aqueous conversion of [Zn(C3H2O4)(H2O)4] (octahedral, singlet, ligand bound by 2 carboxyl O) to [Zn(C3H2O4)(H2O)3] (trigonal bipyramidal, singlet, ligand bound by 2 carboxyl O), balanced by liquid water; ligand, in any protonation state: malonate | r2SCAN-D4/SMD//B3LYP-D4 with no outer waters (remark: not checked against measurements) | standard Gibbs energy change at 25 °C 4.8 kJ mol⁻¹
aqueous conversion of [In(C3H4N2)(H2O)5]³⁺ (octahedral, singlet, ligand bound by 1 ring N, protonated at ring N) to [In(C3H4N2)(H2O)6]³⁺ (pentagonal bipyramidal, singlet, ligand bound by 1 ring N, protonated at ring N), balanced by liquid water; ligand, in any protonation state: pyrazole | r2SCAN-D4/SMD//B3LYP-D4 with no outer waters (remark: not checked against measurements; a structure keeps a stray imaginary mode) | standard Gibbs energy change at 25 °C 14.7 kJ mol⁻¹
the aqueous conversion of [Hf(C2O4)(OH)3(H2O)]⁻ (distorted octahedral, singlet, ligand bound by 2 carboxyl O) to [Hf(C2O4)(OH)3(H2O)2]⁻ (pentagonal bipyramidal, singlet, ligand bound by 2 carboxyl O), balanced by liquid water; ligand, in any protonation state: oxalate | PBE0-D3(BJ)/SMD//B3LYP-D4 with no outer waters (remark: not checked against measurements) | standard Gibbs energy change at 25 °C 29.4 kJ mol⁻¹
aqueous conversion of [CoF4(H2O)2]⁻ (octahedral, singlet) to [CoF4(H2O)2]⁻ (octahedral, quintet) | ωB97M-V/SMD//B3LYP-D4 with 12 explicit outer waters and a learned potential's vibrations (remark: not checked against measurements; unsure by about 10 kJ/mol) | standard Gibbs energy change at 25 °C 9.0 kJ mol⁻¹
conversion of singlet octahedral [AlF2(OH)(H2O)3] to singlet trigonal bipyramidal [AlF2(OH)(H2O)2] in aqueous solution, any H2O consumed or released counted as liquid water | ωB97M-V/SMD//B3LYP-D4 with 12 explicit outer waters and a learned potential's vibrations (remark: not checked against measurements; unsure by about 10 kJ/mol) | standard Gibbs energy change at 25 °C 8.0 kJ mol⁻¹
the aqueous conversion of [In(H2P2O7)(H2O)5]⁺ (octahedral, singlet, ligand bound by 1 phosphoryl O, protonated at phosphoryl O ×2) to [In(H2P2O7)(H2O)4]⁺ (octahedral, singlet, ligand bound by 2 phosphoryl O, protonated at phosphoryl O ×2), balanced by liquid water; ligand, in any protonation state: pyrophosphate | ωB97M-V/SMD//B3LYP-D4 with no outer waters (remark: not checked against measurements) | standard Gibbs energy change at 25 °C -10.9 kJ mol⁻¹
change from six-coordinate octahedral [InF3(OH)(H2O)2]⁻ to five-coordinate trigonal bipyramidal [InF3(OH)(H2O)]⁻ in water (both spin singlets), any H2O consumed or released counted as liquid water | PBE0-D3(BJ)/SMD//B3LYP-D4 with no outer waters (remark: not checked against measurements) | standard Gibbs energy change at 25 °C -0.8 kJ mol⁻¹
the aqueous conversion of [Ga(NH3)5(H2O)]³⁺ (octahedral, singlet) to [Ga(NH3)5]³⁺ (trigonal bipyramidal, singlet), balanced by liquid water | PBE0-D3(BJ)/SMD//B3LYP-D4 with no outer waters (remark: not checked against measurements) | standard Gibbs energy change at 25 °C 12.4 kJ mol⁻¹
aqueous conversion of [Ga(C2H3O2)2(H2O)4]⁺ (octahedral, singlet, ligand bound by 2 carboxyl O) to [Ga(C2H3O2)2(H2O)3]⁺ (octahedral, singlet, ligand bound by 3 carboxyl O), balanced by liquid water; ligand, in any protonation state: acetate | r2SCAN-D4/SMD//B3LYP-D4 with no outer waters (remark: not checked against measurements) | standard Gibbs energy change at 25 °C 8.9 kJ mol⁻¹
aqueous conversion of [In(C3H3NS)(H2O)5]³⁺ (octahedral, singlet, ligand bound by 1 ring N) to [In(C3H3NS)(H2O)6]³⁺ (pentagonal bipyramidal, singlet, ligand bound by 1 ring N), balanced by liquid water; ligand, in any protonation state: thiazole | PBE0-D3(BJ)/SMD//B3LYP-D4 with no outer waters (remark: not checked against measurements) | standard Gibbs energy change at 25 °C 22.0 kJ mol⁻¹
aqueous conversion of [SnCl(H2O)3]⁺ (seesaw, singlet) to [SnCl(H2O)2]⁺ (trigonal pyramidal, singlet), any H2O consumed or released counted as liquid water | r2SCAN-D4/SMD//B3LYP-D4 with no outer waters (remark: not checked against measurements) | standard Gibbs energy change at 25 °C 7.7 kJ mol⁻¹
aqueous conversion of [Ti(C2H3O3)(OH)3(H2O)] (distorted octahedral, singlet, ligand bound by 1 alcohol OH and 1 carboxyl O, protonated at coordinated alcohol O) to [Ti(C2H2O3)(OH)2(H2O)2] (octahedral, singlet, ligand bound by 1 alcohol O and 1 carboxyl O), balanced by liquid water; ligand, in any protonation state: glycolate | LC-ωPBE-D3(BJ)/SMD//B3LYP-D4 with no outer waters (remark: not checked against measurements) | standard Gibbs energy change at 25 °C -4.8 kJ mol⁻¹